First-principles data

| Crystal | System | Theory | Remark | log10 of the forward rate constant in s⁻¹ at 200 °C | log10 of the forward rate constant in s⁻¹ at 300 °C | log10 of the forward rate constant in s⁻¹ at 400 °C | log10(sr) at 300 °C, with sr the reactive sticking coefficient without blocking by the layer |
|---|---|---|---|---|---|---|---|
| reaction CoCp(CO)2* → Co(CO)2* + (Cp)* on Co/Si-terminated CoSi(100) precovered with 5.1 I per nm² | 1.56 nm² cell | harmonic transition-state theory on r²SCAN+rVV10//rev-vdW-DF2 | the same calculation in rev-vdW-DF2 missed its lab check on clean surfaces' barriers; DFT didn't follow the whole path; the slab's lower magnetic state isn't used; may be too fast, as any rise to the separated fragments isn't counted | -3.6 | -0.7 | 1.4 | -14.8 |